crystal; space group; theory; net spin moment [Bohr magnetons per atom]
HfGaC; P4/nmm, no. 129; r2SCAN; 0.00